Computed values

CoNi4Si10 in Immm, +2.4% biaxial strain in the (001) plane; PBEsol; lattice parameter a 3.891 Å; length of lattice vector b 5.468 Å; unit-cell parameter c 18.64 Å; crystal density 4.812 g/cm³; ⟨dNN⟩ 2.318 Å; min. Si–1NN distance 2.300 Å
L12 AuAg₃; revPBE; formation energy from the elements -0.05 eV/atom
NiPd₂PtSi₄ in Pm, -0.8% isotropic strain within the (001) plane; PW91; electronic DOS in a window of about ±0.2 eV centered on the Fermi energy 0.288 states/eV per atom; strain-induced change in total energy 1.433 meV atom⁻¹; average in-plane normal stress (+ tensile, − compressive) -1.794 GPa
TiSiO₄ in Cmmm; PBEsol (remark: doubtful); lowest q = 0 optical phonon frequency ν_opt (minus sign if imaginary) 91.66 1/cm; mean electronic dielectric constant ε∞ 5.740; mean long-wavelength refractive index 2.396